Compound  Case  Theory  Remark  Result
hydroxylated α-Al2O3(0001), with 15.3 bridging OH per nm²  band of the bend of OH bonded to two Al and Hf (the 3rd highest in wavenumber of 3 such; 2 modes per cell) at the reacting site after the step O-H* + Hf(OMe)4 → O-Hf(OMe)3* + MeOH, 1.4 nm² cell  GGA-PBEsol  not checked against measurements; the product may have lower forms; less sure, as it couples to atoms that were held  per-cell infrared absorption intensity for light polarized normal to the surface 8.4 km/mol
bare Si(001) slab with the (2×1) reconstruction  band of the scissor of AsH2 bonded to Si (one mode per cell) at the reacting site after the step AsH3(g) → AsH2* + H* (at neighbouring atoms of two dimers in one row (bare Si and bare Ge)), 2.4 nm² surface cell  r2SCAN+rVV10  not checked against measurements; this method's intensities are noisy on Si and Ge, and weak ones by twofold or more; the product may have lower forms  per-cell infrared absorption intensity for light polarized normal to the surface 0.6 km/mol
amorphous SiO2 with 4.1 OH per nm²  band of the symmetric C-H stretch of CH3 bonded to N (4 modes per cell) at the reacting site before the step O-H* + O-Hf(C5H5)(NMe2)2* → (O)2Hf(C5H5)(NMe2)* + HNMe2 (earlier: HfCp(NMe2)3 binds at O-H and loses NMe2 as HNMe2), 1.5 nm² cell  r2SCAN+rVV10  not checked against measurements; one small patch, and a learned potential made the glass  per-cell infrared absorption intensity for light polarized normal to the surface 200 km/mol
(0001) face of beta-Si3N4 carrying 6.0 NH2 sites and 6.0 NH sites per nm²  band of the Si-N stretch of NH2 bonded to Si (mixed with the motion of the slab's own bonds; one mode per cell) at the reacting site after the step N-H* + SiMe2(NMe2)2 → N-SiMe(NMe2)2* + CH4, 1.5 nm² surface cell  GGA-PBEsol  not checked against measurements; the product may have lower forms; rough, from few k-points  per-cell infrared absorption intensity summed over x and y in the surface plane 190 km/mol
NH2/H-terminated AlN(10-10) (one NH2 on each surface Al, one H on each surface N)  band of the C-H stretch of CH2 bonded to C and N (the 2nd highest in wavenumber of 3 such; one mode per cell) at the reacting site after the step N-H* + Hf(NEtMe)4 → N-Hf(NEtMe)3* + HNEtMe, 0.9 nm² surface cell  r2SCAN+rVV10  not checked against measurements; noisy force constants; the product may have lower forms  per-cell infrared absorption intensity for light polarized normal to the surface 21 km/mol
(-111) facet of monoclinic HfO2 hydroxylated to 2.3 terminal and 2.3 bridging OH sites per nm²  band of the O-H stretch of hydrogen-bonded OH bonded to two Hf (the higher in wavenumber of 2 such; one mode per cell) at the reacting site before the step (O)2HfCl2* + H2O → (O)2HfCl(OH)* + HCl (earlier: HfCl4 binds at O-H and loses Cl as HCl, then the grafted group loses Cl as HCl to another O-H), 1.3 nm² surface cell  GGA-PBEsol  not checked against measurements  per-cell infrared absorption intensity for light polarized normal to the surface 20 km/mol